Relaxed structures from a DFT study of interstitial O near the interface of Al2O3 on 4H-SiC(0001)

They can include metastable forms and reference structures, such as a clean host or a free molecule. Learned potentials proposed many of the starting structures, and made any amorphous part.

A periodic cell (Al50C75H4O82Si75), relaxed in r2SCAN:
286
Lattice="11.0974 0 0 -0.4268 11.0892 0 0.2194 0.2714 24.2736" pbc="T T T"
C 8.153 0.755 0.16
C 7.312 3.707 0.217
C 4.269 4.407 0.175
C 6.478 6.62 0.217
C 0.424 8.167 0.206
C 5.571 9.592 0.188
C 0.05 0.013 0.289
C 5.162 1.479 0.32
C 1.269 5.188 0.345
C 3.411 7.475 0.27
C 8.658 8.873 0.266
C 2.575 10.442 0.29
C 2.201 2.298 0.376
C 10.27 2.941 0.385
C 9.446 5.936 0.407
Si 6.466 0.223 0.82
Si 5.595 3.235 0.837
Si 4.729 6.155 0.759
Si 6.877 8.363 0.796
Si 0.474 1.738 0.934
Si 8.53 2.451 0.897
Si 7.717 5.411 0.903
Si 1.685 6.971 0.855
Si 3.908 9.167 0.901
Si 0.868 9.842 0.901
Si 8.985 10.639 0.868
Si 3.48 1.034 0.989
Si 2.62 4.016 0.99
Si 10.69 4.699 1.032
Si 9.903 7.659 0.982
C 6.45 0.256 2.741
C 4.724 6.188 2.704
C 6.892 8.4 2.719
C 3.461 1.018 2.834
C 0.488 1.738 2.812
C 8.564 2.474 2.79
C 5.588 3.231 2.752
C 2.6 3.986 2.84
C 7.72 5.433 2.791
C 1.735 6.92 2.769
C 9.869 7.662 2.84
C 3.876 9.162 2.778
C 0.908 9.878 2.791
C 9.012 10.625 2.767
C 10.7 4.687 2.868
Si 1.754 0.505 3.443
Si 9.854 1.254 3.42
Si 6.86 1.985 3.399
Si 3.898 2.752 3.436
Si 8.978 4.197 3.445
Si 6.004 4.959 3.39
Si 3.034 5.719 3.413
Si 8.148 7.166 3.41
Si 5.173 7.909 3.362
Si 2.176 8.643 3.416
Si 10.29 9.396 3.425
Si 7.302 10.123 3.387
Si 4.329 10.867 3.422
Si 0.899 3.465 3.461
Si 0.047 6.432 3.457
C 1.754 0.515 5.325
C 9.86 1.264 5.313
C 6.863 1.994 5.299
C 3.89 2.744 5.32
C 0.901 3.474 5.337
C 8.997 4.213 5.328
C 6.01 4.962 5.291
C 3.036 5.706 5.308
C 0.048 6.433 5.334
C 8.149 7.177 5.303
C 5.168 7.914 5.275
C 2.18 8.648 5.309
C 10.29 9.402 5.313
C 7.3 10.128 5.288
C 4.315 10.869 5.309
Si 6.448 0.268 5.929
Si 3.463 1.014 5.938
Si 0.473 1.748 5.948
Si 8.568 2.489 5.939
Si 5.599 3.239 5.932
Si 2.611 3.978 5.942
Si 7.718 5.455 5.932
Si 4.742 6.197 5.929
Si 1.756 6.928 5.949
Si 9.858 7.674 5.934
Si 6.869 8.407 5.926
Si 3.89 9.142 5.93
Si 0.902 9.879 5.943
Si 9.003 10.627 5.931
Si 10.711 4.707 5.953
C 6.441 0.269 7.812
C 3.463 1.02 7.819
C 0.478 1.752 7.829
C 8.568 2.494 7.826
C 5.606 3.247 7.817
C 2.612 3.978 7.827
C 10.714 4.71 7.833
C 7.73 5.463 7.813
C 4.744 6.2 7.821
C 1.756 6.924 7.832
C 9.861 7.681 7.811
C 6.867 8.41 7.816
C 3.886 9.149 7.824
C 0.906 9.878 7.825
C 9.003 10.633 7.814
Si 8.136 0.765 8.45
Si 5.174 1.517 8.437
Si 10.28 2.978 8.448
Si 8.574 8.908 8.449
Si 10.72 11.108 8.444
Si 2.19 2.253 8.457
Si 7.308 3.755 8.464
Si 4.323 4.474 8.45
Si 1.328 5.2 8.465
Si 9.436 5.963 8.452
Si 6.455 6.685 8.466
Si 3.462 7.426 8.463
Si 0.471 8.152 8.459
Si 5.592 9.636 8.47
Si 2.609 10.389 8.461
C 8.116 0.765 10.344
C 5.175 1.534 10.307
C 10.269 2.97 10.328
C 4.324 4.47 10.344
C 9.455 5.985 10.322
C 8.57 8.921 10.327
C 10.725 11.099 10.325
C 2.196 2.263 10.367
C 7.319 3.781 10.378
C 1.329 5.189 10.367
C 6.464 6.683 10.355
C 3.453 7.424 10.362
C 0.481 8.144 10.352
C 5.581 9.633 10.374
C 2.609 10.406 10.365
Si 0.472 1.744 10.913
Si 8.55 2.488 10.905
Si 5.618 3.251 10.933
Si 10.693 4.714 10.946
Si 8.994 10.642 10.918
Si 6.401 0.275 10.988
Si 3.487 1.05 10.969
Si 2.621 3.987 10.959
Si 7.788 5.523 11.044
Si 4.76 6.2 10.959
Si 1.749 6.902 10.976
Si 9.857 7.707 10.971
Si 6.87 8.405 11.008
Si 3.873 9.146 10.97
Si 0.904 9.866 10.954
H 0.5 1.698 12.387
O 10.603 4.675 12.53
H 4.725 6.174 12.451
O 6.175 0.317 12.615
O 3.633 1.144 12.645
O 8.43 2.443 12.566
O 5.605 3.193 12.603
O 2.767 4.013 12.639
O 1.833 6.862 12.641
O 9.752 7.895 12.625
O 6.909 8.271 12.606
O 3.742 9.239 12.625
O 0.884 9.676 12.599
O 9.076 10.74 12.551
O 8.024 5.686 12.677
Al 4.246 10.82 13.48
Al 3.996 2.905 13.579
Al 8.13 7.443 13.565
Al 9.573 1.076 13.744
Al 9.356 4.153 13.656
Al 2.008 8.499 13.682
Al 10.183 9.459 13.693
Al 6.909 2.395 13.766
Al 2.557 5.452 13.928
O 10.325 2.657 14.132
O 10.509 11.16 14.391
O 7.968 1.054 14.602
O 5.153 1.975 14.643
O 7.747 3.796 14.598
O 8.701 8.945 14.608
O 2.717 10.18 14.6
O 3.941 4.423 14.726
O 2.882 7.119 14.731
O 2.06 1.756 14.849
O 0.471 8.77 14.78
Al 1.119 11.127 14.866
Al 0.709 2.858 15.041
O 1.268 4.6 14.962
O 9.771 5.276 15.038
O 5.159 10.48 15.136
O 7.629 6.851 15.238
Al 7.95 5.168 15.728
Al 6.69 11.209 15.77
Al 0.138 5.536 15.983
Al 3.827 9.651 16.07
Al 8.147 8.43 16.21
Al 4.759 1.416 16.252
Al 4.459 4.437 16.41
Al 2.847 7.201 16.489
O 10.974 2.44 16.625
O 0.983 6.927 16.641
Al 0.38 8.654 16.603
O 0.608 10.749 16.603
O 6.253 4.424 16.756
O 4.534 8.042 16.822
O 2.316 8.926 16.85
O 6.418 1.414 16.893
O 7.374 10.055 16.893
O 3.477 11.166 17.02
O 4.079 2.817 17.131
O 9.706 8.505 17.136
O 8.915 5.112 17.305
O 3.271 5.573 17.257
Al 0.251 1.004 17.567
O 0.362 4.742 17.644
Al 6.865 2.983 17.692
O 7.291 7.504 17.695
Al 10.054 3.611 17.753
Al 1.925 10.494 17.85
O 8.547 2.666 18.091
Al 5.63 7.816 18.201
Al 8.658 6.547 18.318
O 1.862 1.155 18.388
Al 1.897 5.216 18.407
O 9.676 11.246 18.524
Al 3.312 2.156 18.575
O 0.587 9.136 18.602
Al 7.112 10.357 18.671
O 5.544 9.519 18.885
Al 9.902 9.161 18.962
O 10.659 2.622 19.22
O 2.425 3.601 19.189
O 2.699 10.056 19.348
Al 9.162 1.48 19.394
O 6.176 3.493 19.353
O 9.829 7.318 19.387
O 7.367 0.858 19.537
O 4.621 1.218 19.475
O 5.359 6.499 19.508
O 1.74 6.536 19.633
O 8.192 9.375 19.607
O 8.113 5.598 19.711
Al 4.315 10.5 19.685
Al 1.806 8.476 19.805
Al 6.477 5.156 19.931
Al 1.045 2.883 20.085
Al 5.956 2.071 20.445
O 3.417 8.185 20.589
Al 9.394 6.4 20.868
O 0.694 4.353 20.99
O 10.22 9.735 20.962
O 1.517 1.426 21.07
Al 4.443 6.933 21.057
O 9.616 1.149 21.174
Al 1.556 5.919 21.371
Al 8.514 9.259 21.404
O 4.52 10.368 21.45
Al 11.163 0.318 21.501
O 1.385 9.08 21.504
O 4.442 2.578 21.602
O 3.432 5.509 21.594
O 11.012 6.87 21.724
O 8.241 7.48 21.663
O 7.238 2.378 21.787
O 6.442 5.176 21.772
O 9.17 4.875 21.937
O 5.721 7.919 21.876
Al 3.035 9.341 22.045
O 7.273 10.426 21.981
Al 3.015 1.45 22.124
Al 8.303 1.005 22.412
Al 7.682 3.99 22.514
Al 10.811 4.435 22.456
Al -0.016 8.6 22.521
Al 5.771 9.642 22.491
Al 3.943 4.081 22.606
Al 6.891 6.815 22.555
O 2.759 10.962 23.041
O 3.487 8.019 23.117
O 9.334 9.122 23.125
O -0.015 11.191 23.144
O 2.622 2.81 23.182
O 10.448 2.933 23.2
O 1.21 5.244 23.172
H 5.36 1.738 23.499
H 9.691 6.299 23.596

A periodic cell (Al50C75H4O82Si75, charge -1, net moment 1 μB), relaxed in r2SCAN:
286
Lattice="11.0974 0 0 -0.4268 11.0892 0 0.2194 0.2714 24.2736" pbc="T T T"
C 8.206 0.804 0.103
C 4.294 4.46 0.131
C 0.093 0.125 0.248
C 2.289 2.333 0.22
C 6.497 6.686 0.23
C 0.421 8.236 0.195
C 5.579 9.645 0.194
C 5.197 1.525 0.287
C 10.298 3.118 0.296
C 7.312 3.742 0.251
C 1.271 5.229 0.306
C 3.425 7.529 0.255
C 8.669 8.936 0.25
C 2.54 10.494 0.268
C 9.451 5.998 0.425
Si 4.752 6.198 0.737
Si 6.5 0.277 0.788
Si 0.473 1.902 0.838
Si 8.611 2.535 0.811
Si 5.605 3.284 0.822
Si 1.69 7.012 0.818
Si 6.887 8.412 0.802
Si 9.001 10.681 0.848
Si 3.513 1.081 0.935
Si 2.65 4.065 0.904
Si 7.73 5.457 0.897
Si 3.915 9.206 0.903
Si 0.873 9.857 0.937
Si 10.692 4.755 1.038
Si 9.904 7.706 0.968
C 6.475 0.312 2.716
C 0.517 1.815 2.745
C 8.596 2.526 2.744
C 5.597 3.279 2.741
C 4.737 6.238 2.691
C 1.748 6.972 2.744
C 6.908 8.455 2.721
C 9.036 10.682 2.744
C 3.479 1.067 2.795
C 2.616 4.025 2.782
C 7.733 5.483 2.79
C 9.878 7.72 2.833
C 3.885 9.215 2.773
C 0.907 9.929 2.797
C 10.721 4.763 2.879
Si 1.769 0.572 3.402
Si 9.879 1.321 3.378
Si 6.889 2.043 3.363
Si 3.909 2.8 3.406
Si 0.917 3.53 3.432
Si 9 4.247 3.427
Si 6.017 5.005 3.376
Si 3.046 5.759 3.379
Si 0.059 6.489 3.45
Si 8.16 7.212 3.405
Si 5.186 7.955 3.352
Si 2.188 8.687 3.407
Si 10.292 9.444 3.424
Si 7.318 10.179 3.371
Si 4.347 10.925 3.396
C 1.764 0.567 5.294
C 9.879 1.314 5.285
C 6.88 2.044 5.275
C 3.899 2.792 5.3
C 0.916 3.522 5.317
C 9.009 4.259 5.317
C 6.02 5.009 5.281
C 3.043 5.75 5.286
C 0.06 6.488 5.33
C 8.16 7.222 5.301
C 5.179 7.959 5.265
C 2.191 8.694 5.3
C 10.297 9.448 5.307
C 7.314 10.178 5.273
C 4.329 10.919 5.288
Si 6.461 0.32 5.907
Si 3.472 1.063 5.914
Si 0.486 1.797 5.926
Si 8.582 2.537 5.921
Si 5.61 3.284 5.913
Si 2.621 4.024 5.928
Si 10.723 4.755 5.937
Si 7.729 5.497 5.924
Si 4.749 6.239 5.915
Si 1.767 6.972 5.94
Si 9.868 7.72 5.931
Si 6.881 8.455 5.914
Si 3.903 9.191 5.914
Si 0.911 9.929 5.924
Si 9.016 10.679 5.915
C 6.45 0.315 7.793
C 3.469 1.062 7.798
C 0.485 1.794 7.811
C 8.575 2.537 7.814
C 5.612 3.288 7.804
C 2.619 4.022 7.818
C 10.722 4.753 7.824
C 7.736 5.502 7.811
C 4.749 6.24 7.81
C 1.765 6.966 7.828
C 9.869 7.721 7.808
C 6.874 8.455 7.805
C 3.896 9.192 7.81
C 0.913 9.921 7.807
C 9.012 10.677 7.799
Si 8.146 0.806 8.434
Si 5.18 1.56 8.42
Si 2.196 2.294 8.44
Si 10.288 3.02 8.435
Si 4.33 4.513 8.446
Si 8.582 8.949 8.439
Si 2.616 10.428 8.441
Si 10.729 11.15 8.432
Si 7.31 3.793 8.466
Si 1.332 5.241 8.466
Si 9.442 6.002 8.451
Si 6.46 6.728 8.456
Si 3.47 7.468 8.456
Si 0.479 8.195 8.454
Si 5.601 9.684 8.458
C 8.127 0.797 10.325
C 5.176 1.569 10.289
C 2.199 2.297 10.347
C 10.275 3.006 10.316
C 4.326 4.506 10.347
C 9.454 6.017 10.325
C 6.462 6.725 10.342
C 8.576 8.953 10.315
C 2.613 10.436 10.337
C 10.731 11.135 10.316
C 7.315 3.809 10.394
C 1.324 5.224 10.378
C 3.459 7.465 10.355
C 0.485 8.183 10.35
C 5.592 9.684 10.367
Si 3.486 1.071 10.938
Si 0.477 1.78 10.901
Si 8.562 2.514 10.899
Si 9.002 10.668 10.911
Si 6.413 0.327 10.975
Si 5.606 3.276 10.957
Si 2.621 4.017 10.958
Si 10.681 4.743 10.963
Si 7.778 5.563 11.048
Si 4.762 6.24 10.955
Si 1.755 6.942 10.978
Si 9.858 7.74 10.97
Si 6.875 8.446 11
Si 3.885 9.192 10.963
Si 0.917 9.904 10.955
H 0.502 1.739 12.377
H 4.732 6.212 12.446
O 10.539 4.671 12.547
O 9.077 10.733 12.544
O 6.213 0.441 12.613
O 3.607 1.137 12.602
O 8.457 2.409 12.554
O 5.563 3.163 12.629
O 2.752 4.014 12.636
O 1.842 6.902 12.64
O 9.749 7.913 12.622
O 6.911 8.324 12.597
O 3.785 9.292 12.607
O 0.921 9.728 12.599
O 7.969 5.748 12.674
Al 4.284 10.878 13.532
Al 3.91 2.814 13.603
Al 8.088 7.446 13.574
Al 6.894 2.272 13.693
Al 9.355 4.093 13.716
Al 2.047 8.508 13.685
Al 10.153 9.434 13.719
Al 9.564 1.047 13.758
Al 2.56 5.416 13.955
O 10.325 2.619 14.174
O 10.48 11.128 14.415
O 7.714 3.726 14.546
O 7.963 0.991 14.591
O 5.014 1.768 14.624
O 8.694 8.887 14.642
O 2.759 10.154 14.592
O 2.917 7.077 14.742
O 2.051 1.7 14.777
O 3.871 4.318 14.768
O 0.501 8.807 14.765
Al 1.116 11.039 14.804
O 1.231 4.583 14.938
Al 0.733 2.825 15.049
O 5.268 10.273 15.043
O 9.709 5.218 15.122
O 7.572 6.818 15.242
Al 7.807 5.109 15.7
Al 6.678 11.137 15.768
Al 0.122 5.529 15.977
Al 3.933 9.54 16.026
Al 4.724 1.464 16.34
Al 8.134 8.332 16.259
Al 4.375 4.4 16.463
Al 2.831 7.151 16.518
O 6.178 4.384 16.59
O 0.975 6.926 16.578
Al 0.404 8.656 16.622
O 0.642 10.675 16.587
O 11.086 2.426 16.66
O 6.416 1.41 16.801
O 2.354 8.898 16.82
O 4.543 7.937 16.884
O 7.366 9.987 16.919
O 3.648 11.06 16.955
O 9.717 8.446 17.111
O 4.029 2.817 17.264
O 8.645 4.851 17.348
O 3.172 5.513 17.306
Al 0.408 0.98 17.53
Al 7.007 2.993 17.5
O 0.259 4.779 17.628
Al 10.026 3.551 17.719
Al 2.098 10.535 17.716
O 8.639 2.382 17.792
O 7.251 7.361 17.776
O 2.035 1.151 18.171
Al 5.588 7.709 18.316
Al 1.773 5.211 18.508
Al 8.369 6.171 18.497
O 0.535 8.954 18.617
Al 7.096 10.256 18.695
O 10.412 0.311 18.767
Al 3.256 2.228 18.799
Al 9.898 8.638 18.934
O 5.534 9.452 18.975
O 6.379 3.387 19.107
Al 9.1 1.537 19.341
O 10.43 2.831 19.339
O 9.742 6.909 19.334
O 2.695 10.046 19.255
O 2.208 3.593 19.364
O 7.399 0.786 19.476
O 8.263 9.264 19.528
O 4.603 1.231 19.606
O 5.293 6.382 19.613
O 1.763 6.609 19.644
Al 1.853 8.489 19.784
Al 4.282 10.474 19.773
O 7.935 5.324 19.936
Al 6.217 4.864 20.171
Al 6.023 2.138 20.324
Al 0.737 3.088 20.357
Al 10.592 11.181 20.5
O 3.488 8.301 20.576
O 1.444 0.948 20.687
O 0.302 4.766 20.853
O 10.202 9.498 20.895
Al 9.534 6.102 20.972
O 9.576 0.992 21.078
O 4.959 3.501 21.093
Al 4.404 6.989 21.117
Al 1.414 6.029 21.427
Al 8.499 9.131 21.372
O 1.407 9.093 21.476
O 4.493 10.411 21.542
O 3.314 5.665 21.683
O 8.353 7.357 21.667
O 7.277 2.324 21.756
O 10.989 7.016 21.786
O 5.779 7.924 21.87
O 7.262 10.331 21.928
O 6.486 5.223 21.986
O 0.597 2.678 22.075
O 9.241 4.645 22.141
Al 3.005 9.434 22.067
Al 8.313 0.907 22.319
Al 1.763 1.328 22.392
Al 4.032 4.179 22.463
Al -0.034 8.68 22.462
Al 5.747 9.62 22.499
Al 7.648 3.955 22.561
Al 6.955 6.83 22.564
Al 10.878 4.081 22.69
O 2.938 2.67 23.017
O 3.563 8.12 23.112
O 9.33 9.211 23.112
O 2.558 10.937 23.106
O 0.066 11.347 23.143
O 1.185 5.228 23.161
H 5.338 1.775 23.466
H 9.749 6.302 23.613

A periodic cell (Al50C75H4O82Si75, charge +2), relaxed in HSE06:
286
Lattice="11.0974 0 0 -0.4268 11.0892 0 0.2194 0.2714 24.2736" pbc="T T T"
C 8.082 0.84 0.133
C 10.252 3.181 0.245
C 7.261 3.767 0.218
C 4.246 4.427 0.18
C 6.479 6.674 0.219
C 0.45 8.087 0.168
C 8.73 8.972 0.228
C 5.596 9.631 0.179
C 2.636 10.454 0.214
O 10.715 0.571 0.341
C 5.116 1.531 0.311
C 2.15 2.29 0.337
C 3.431 7.505 0.262
C 1.278 5.205 0.395
C 9.419 6.017 0.424
Si 6.405 0.281 0.82
Si 8.539 2.572 0.819
Si 4.728 6.188 0.772
Si 6.886 8.414 0.812
Si 1.026 9.69 0.84
Si 5.566 3.275 0.86
Si 7.701 5.465 0.915
Si 1.722 6.955 0.88
Si 3.948 9.187 0.894
Si 8.774 10.729 0.922
Si 3.45 1.054 0.976
Si 0.399 2.082 0.952
Si 2.615 4.036 1.014
Si 9.915 7.71 0.99
Si 10.668 4.813 1.082
C 6.432 0.31 2.728
C 8.564 2.544 2.732
C 4.718 6.231 2.702
C 6.888 8.451 2.717
C 0.88 9.94 2.701
C 3.443 1.064 2.812
C 0.455 1.836 2.775
C 5.573 3.279 2.755
C 7.708 5.485 2.792
C 1.738 6.973 2.776
C 9.862 7.721 2.834
C 3.87 9.215 2.762
C 8.983 10.692 2.751
C 2.594 4.027 2.851
C 10.691 4.769 2.901
Si 1.733 0.572 3.395
Si 9.826 1.336 3.411
Si 6.857 2.043 3.381
Si 3.889 2.795 3.444
Si 5.996 5.006 3.399
Si 3.034 5.765 3.425
Si 8.14 7.215 3.417
Si 5.163 7.952 3.364
Si 2.173 8.697 3.405
Si 10.273 9.449 3.4
Si 7.268 10.172 3.4
Si 4.313 10.919 3.419
Si 0.889 3.548 3.487
Si 8.968 4.258 3.451
Si 0.044 6.5 3.477
C 1.735 0.566 5.279
C 9.849 1.318 5.29
C 6.863 2.043 5.276
C 3.883 2.788 5.316
C 0.893 3.526 5.343
C 8.988 4.261 5.324
C 6.003 5.01 5.288
C 3.029 5.754 5.308
C 0.042 6.491 5.339
C 8.143 7.225 5.298
C 5.159 7.961 5.265
C 2.168 8.706 5.289
C 10.282 9.458 5.282
C 7.291 10.177 5.28
C 4.306 10.919 5.295
Si 6.439 0.32 5.921
Si 3.449 1.06 5.924
Si 0.464 1.796 5.938
Si 8.559 2.539 5.936
Si 5.595 3.285 5.927
Si 2.607 4.026 5.949
Si 7.711 5.502 5.935
Si 4.736 6.243 5.931
Si 1.75 6.98 5.95
Si 9.851 7.728 5.931
Si 6.861 8.453 5.925
Si 3.882 9.193 5.923
Si 0.891 9.934 5.927
Si 8.996 10.679 5.921
Si 10.701 4.761 5.957
C 6.437 0.315 7.797
C 3.452 1.061 7.8
C 0.473 1.792 7.811
C 8.564 2.536 7.814
C 5.604 3.288 7.806
C 2.609 4.022 7.825
C 10.709 4.756 7.828
C 7.726 5.507 7.808
C 4.74 6.244 7.813
C 1.752 6.971 7.826
C 9.856 7.728 7.802
C 6.861 8.456 7.804
C 3.88 9.194 7.811
C 0.9 9.923 7.804
C 8.999 10.677 7.797
Si 8.134 0.807 8.439
Si 5.167 1.558 8.421
Si 2.185 2.294 8.447
Si 10.278 3.02 8.434
Si 4.322 4.516 8.444
Si 9.431 6.007 8.45
Si 8.569 8.95 8.441
Si 2.601 10.431 8.449
Si 10.717 11.149 8.434
Si 7.307 3.797 8.461
Si 1.322 5.244 8.466
Si 6.45 6.73 8.459
Si 3.458 7.47 8.457
Si 0.466 8.198 8.452
Si 5.588 9.682 8.461
C 8.12 0.798 10.331
C 5.172 1.57 10.288
C 10.272 3.003 10.305
C 4.329 4.507 10.333
C 9.453 6.02 10.319
C 6.459 6.726 10.337
C 3.452 7.465 10.349
C 0.479 8.184 10.342
C 8.568 8.955 10.314
C 2.604 10.443 10.35
C 10.726 11.133 10.312
C 2.194 2.297 10.351
C 7.325 3.816 10.374
C 1.323 5.223 10.369
C 5.582 9.679 10.365
Si 0.47 1.779 10.896
Si 8.563 2.518 10.893
Si 5.624 3.283 10.915
Si 2.626 4.02 10.942
Si 10.68 4.738 10.944
Si 4.759 6.241 10.944
Si 8.999 10.67 10.905
Si 6.405 0.321 10.97
Si 3.485 1.083 10.952
Si 7.778 5.568 11.037
Si 1.748 6.941 10.965
Si 9.854 7.741 10.96
Si 6.87 8.443 10.999
Si 3.874 9.189 10.952
Si 0.905 9.9 10.954
H 0.488 1.734 12.373
H 4.727 6.213 12.434
O 10.557 4.643 12.525
O 9.095 10.737 12.538
O 6.198 0.407 12.607
O 3.632 1.176 12.627
O 8.475 2.437 12.557
O 5.63 3.194 12.587
O 2.796 4.024 12.622
O 1.836 6.895 12.626
O 9.752 7.912 12.613
O 6.912 8.32 12.597
O 3.757 9.288 12.604
O 0.897 9.703 12.601
O 7.971 5.751 12.659
Al 4.054 2.908 13.53
Al 8.102 7.432 13.547
Al 4.266 10.866 13.483
Al 2.055 8.501 13.649
Al 6.921 2.308 13.707
Al 9.385 4.041 13.676
Al 10.161 9.433 13.684
Al 9.58 1.025 13.76
Al 2.573 5.402 13.923
O 10.348 2.584 14.188
O 10.455 11.09 14.452
O 7.973 1.01 14.596
O 5.123 1.897 14.615
O 7.744 3.738 14.559
O 8.708 8.891 14.624
O 2.756 10.126 14.613
O 3.951 4.37 14.721
O 2.906 7.069 14.706
O 0.524 8.832 14.793
Al 1.071 10.951 14.883
O 2.006 1.579 14.966
O 1.29 4.504 14.955
Al 0.729 2.746 15.102
O 9.774 5.187 15.063
O 5.201 10.424 15.115
O 7.645 6.806 15.248
Al 7.949 5.106 15.678
Al 6.708 11.162 15.771
Al 0.166 5.467 15.943
Al 3.876 9.579 16.032
Al 4.747 1.364 16.24
Al 8.177 8.354 16.222
Al 4.453 4.379 16.403
Al 2.866 7.143 16.458
O 1.004 6.872 16.585
Al 0.411 8.6 16.62
O 10.98 2.354 16.72
O 6.234 4.362 16.74
O 0.586 10.624 16.69
O 4.561 7.974 16.804
O 6.41 1.363 16.879
O 2.353 8.863 16.87
O 7.423 10.028 16.919
O 3.557 11.066 17.032
O 4.079 2.765 17.144
O 9.731 8.431 17.151
O 8.823 4.962 17.304
O 3.264 5.521 17.255
Al 0.363 0.937 17.607
Al 6.875 2.928 17.648
O 0.336 4.71 17.607
O 7.3 7.42 17.732
Al 10.03 3.567 17.757
Al 2.02 10.449 17.817
O 8.548 2.537 18.054
Al 5.628 7.745 18.194
O 1.962 1.108 18.343
Al 1.871 5.173 18.378
Al 8.55 6.329 18.352
Al 3.328 2.157 18.61
O 0.586 8.914 18.632
Al 7.117 10.288 18.685
O 5.557 9.45 18.897
O 10.483 0.335 19.005
Al 9.936 8.77 18.975
O 2.361 3.573 19.208
O 6.158 3.402 19.334
O 10.522 2.849 19.38
O 9.794 7.033 19.374
O 2.645 10.015 19.386
O 4.61 1.151 19.505
Al 9.145 1.575 19.485
O 5.357 6.41 19.499
O 7.416 0.787 19.576
O 8.273 9.315 19.557
O 1.723 6.414 19.686
Al 4.294 10.417 19.671
O 8.074 5.405 19.781
Al 1.839 8.345 19.788
Al 6.416 5.046 19.949
Al 0.984 2.91 20.14
Al 5.939 2.001 20.432
O 3.482 8.146 20.515
Al 9.383 6.182 20.912
O 10.237 9.489 20.921
Al 10.66 11.259 20.854
O 1.484 1.371 20.994
Al 4.45 6.87 21.032
O 9.613 1.122 21.271
O 0.714 4.196 21.266
Al 1.515 5.82 21.432
Al 8.507 9.139 21.38
O 4.525 10.313 21.439
O 1.425 8.868 21.499
O 4.401 2.571 21.59
O 3.42 5.488 21.617
O 10.962 6.741 21.731
O 8.271 7.357 21.67
O 7.19 2.31 21.792
O 6.399 5.116 21.794
O 5.74 7.856 21.843
O 9.205 4.655 22.029
Al 3.051 9.288 21.99
O 7.274 10.315 21.963
Al 2.994 1.444 22.058
Al 8.231 0.907 22.38
Al -0.022 8.45 22.449
Al 7.615 3.932 22.528
Al 5.749 9.564 22.487
Al 3.927 4.069 22.614
Al 6.882 6.761 22.561
Al 10.82 4.307 22.755
O 0.088 10.948 22.784
O 2.754 10.953 23.002
O 3.569 8.07 23.131
O 9.343 9.113 23.116
O 2.576 2.78 23.175
O 1.235 5.29 23.261
H 5.33 1.795 23.491
H 9.695 6.324 23.61
C 0.186 11.022 23.99
